Computed values

With r2SCAN, we obtain for orthorhombic BaB2S6 (Cmce) (T = 300 K) a κ_L along a in a single 100 nm grain of 2.3 W/m-K, a grain-interior phonon thermal conductivity parallel to b at 100 nm grain size of 2.0 W/m-K and a lattice thermal conductivity along the c axis within a single 100 nm grain of 0.45 W/m-K. With r2SCAN+U, we obtain for triclinic FeCd2GeO4 (P1) (T = 300 K) a κ_L along a in a single 100 nm grain of 1.2 W/m-K, a grain-interior phonon thermal conductivity parallel to b at 100 nm grain size of 1.1 W/m-K and a lattice thermal conductivity along the c axis within a single 100 nm grain of 1.1 W/m-K. With r2SCAN, we obtain for monoclinic Ba3P14 (P21/c) (T = 300 K) a κ_L along a in a single 100 nm grain of 0.70 W/m-K, a grain-interior phonon thermal conductivity parallel to b at 100 nm grain size of 0.53 W/m-K and a lattice thermal conductivity along the c axis within a single 100 nm grain of 0.58 W/m-K. Calculations on rhombohedral InNaSe2 (R-3m) (T = 300 K) with r2SCAN yield a κ_L along a in a single 100 nm grain of 2.1 W/m-K, a grain-interior phonon thermal conductivity parallel to b at 100 nm grain size of 2.1 W/m-K and a lattice thermal conductivity along the c axis within a single 100 nm grain of 0.93 W/m-K. Calculations on orthorhombic CrAlCa2O5 (Ima2) (T = 300 K) with r2SCAN+U yield a κ_L along a in a single 100 nm grain of 3.5 W/m-K, a grain-interior phonon thermal conductivity parallel to b at 100 nm grain size of 4.0 W/m-K and a lattice thermal conductivity along the c axis within a single 100 nm grain of 4.3 W/m-K. With r2SCAN+rVV10, we obtain for monoclinic AlMn3Te6 (Pm) (T = 300 K) (remark: metallic, and in good metals electrons carry most of the heat; the lattice part leaves out scattering by electrons, so may be too high) a κ_L along a in a single 100 nm grain of 0.96 W/m-K, a grain-interior phonon thermal conductivity parallel to b at 100 nm grain size of 2.0 W/m-K and a lattice thermal conductivity along the c axis within a single 100 nm grain of 0.60 W/m-K. With r2SCAN+U, we obtain for triclinic MnCuO3 (P-1) (T = 300 K) a κ_L along a in a single 100 nm grain of 9.4 W/m-K, a grain-interior phonon thermal conductivity parallel to b at 100 nm grain size of 9.1 W/m-K and a lattice thermal conductivity along the c axis within a single 100 nm grain of 8.5 W/m-K. Calculations on monoclinic Bi3O4Cl (C2/c) (T = 300 K) with r2SCAN yield a κ_L along a in a single 100 nm grain of 0.57 W/m-K, a grain-interior phonon thermal conductivity parallel to b at 100 nm grain size of 0.90 W/m-K and a lattice thermal conductivity along the c axis within a single 100 nm grain of 1.4 W/m-K. Calculations on triclinic In2MnSe3S (P1) (T = 600 K) with r2SCAN+rVV10 yield a κ_L along a in a single 100 nm grain of 1.2 W/m-K, a grain-interior phonon thermal conductivity parallel to b at 100 nm grain size of 1.2 W/m-K and a lattice thermal conductivity along the c axis within a single 100 nm grain of 1.6 W/m-K. With r2SCAN, we obtain for monoclinic ZrCe2Ca3N6 (C2/m) (T = 600 K) a κ_L along a in a single 100 nm grain of 2.8 W/m-K, a grain-interior phonon thermal conductivity parallel to b at 100 nm grain size of 2.7 W/m-K and a lattice thermal conductivity along the c axis within a single 100 nm grain of 2.0 W/m-K. With r2SCAN, we obtain for Zr2Se (Pnnm) (at 300 K) (remark: metallic, and in good metals electrons carry most of the heat; the lattice part leaves out scattering by electrons, so may be too high) a κ_L along a in a single 100 nm grain of 2.6 W/m-K, a grain-interior phonon thermal conductivity parallel to b at 100 nm grain size of 2.9 W/m-K and a lattice thermal conductivity along the c axis within a single 100 nm grain of 6.5 W/m-K. Calculations on monoclinic V2MnSe4 (C2/m) (T = 300 K) with r2SCAN yield a κ_L along a in a single 100 nm grain of 2.3 W/m-K, a grain-interior phonon thermal conductivity parallel to b at 100 nm grain size of 4.2 W/m-K and a lattice thermal conductivity along the c axis within a single 100 nm grain of 3.1 W/m-K. Calculations on SrInAs (Pnma) (at 300 K) with r2SCAN+rVV10 (remark: metallic, and in good metals electrons carry most of the heat; the lattice part leaves out scattering by electrons, so may be too high) yield a κ_L along a in a single 100 nm grain of 0.97 W/m-K, a grain-interior phonon thermal conductivity parallel to b at 100 nm grain size of 1.8 W/m-K and a lattice thermal conductivity along the c axis within a single 100 nm grain of 1.1 W/m-K. Calculations on orthorhombic CoTeO3 (Pnma) (T = 300 K) with r2SCAN+U yield a κ_L along a in a single 100 nm grain of 2.5 W/m-K, a grain-interior phonon thermal conductivity parallel to b at 100 nm grain size of 3.2 W/m-K and a lattice thermal conductivity along the c axis within a single 100 nm grain of 2.3 W/m-K. With r2SCAN+rVV10, we obtain for tetragonal SnIn2Se (I-42d) (T = 600 K) a κ_L along a in a single 100 nm grain of 1.2 W/m-K, a grain-interior phonon thermal conductivity parallel to b at 100 nm grain size of 1.2 W/m-K and a lattice thermal conductivity along the c axis within a single 100 nm grain of 1.1 W/m-K. Calculations on TlHoSe2 (R-3m) (at 300 K) with r2SCAN+rVV10 yield a κ_L along a in a single 100 nm grain of 1.4 W/m-K, a grain-interior phonon thermal conductivity parallel to b at 100 nm grain size of 1.4 W/m-K and a lattice thermal conductivity along the c axis within a single 100 nm grain of 0.85 W/m-K.